At the PET-OMat-S (machine-learned potential) level, a (100)-oriented surface of Mg4PtCu (space group I422) (12.8 Å film) shows a surface energy of 1.1 J/m².
According to HSE06, a (101)-oriented surface of NbCo3Al2 (space group P4/mmm) (10.6 Å film) (remark: doubtful: it includes the strain energy of another functional's geometry) has a surface energy of 2.9 J/m².
According to HSE06, a nitrogen-on-sulfur substitution (N_S) (site 3 of 3) in Sc8Se3S4 (space group C2/m) (1 in 8) has a density of states within about 0.4 eV of the Fermi level of 0.355 states/eV per atom.
According to r2SCAN+SOC, TaNbMo6 (space group P4/mmm) has a density of states within about 0.4 eV of the Fermi level of 0.492 states/eV per atom.